Simulation summary

## Al$_2$CO (P$\bar{4}$m2)
PBEsol results
remark: doubtful
average high-frequency dielectric constant: 5.690
polarization-averaged long-wavelength refractive index: 2.385
experiment: Al2CO (hexagonal, P63mc): refractive index = 2.11 (at 589 nm, in the basal plane)

## Y$_5$Ta$_2$O$_{12}$ (C2/m)
r²SCAN+D3(BJ)-ATM results
E$_f$: -3.67 eV atom⁻¹

## Ca$_3$MoO$_6$ (R$\bar{3}$)
HSE06 results
E$_f$: -2.73 eV atom⁻¹

## Hf$_6$O (P$\bar{3}$1m), on the lattice of Ti6O
r2SCAN results
density of states N(E) averaged over approximately E$_F$ ± 0.2 eV: 0.367 states/eV per atom

## Rb$_2$CdF$_2$I$_2$ (I4/mmm)
BEEF-vdW results
remark: without LO-TO splitting
highest phonon wavenumber at q = 0 (without LO–TO splitting): 183 cm⁻¹

## Ca$_2$YS$_3$ (P$\bar{3}$m1)
r²SCAN+D3(BJ) results
E$_f$: -2.51 eV atom⁻¹

## SeTe2 (P1)
rVV10 results
computed minimum direct energy gap: 0.229 eV

## TiIrZn2 (F-43m)
PBEsol+DMFT results
long-time d-shell moment in the paramagnet (maximum over sites): 0.203 μB
maximum short-time (τ = 0) d-shell moment: 1.641 μB
ratio of the quasiparticle effective mass to the band mass: 1.132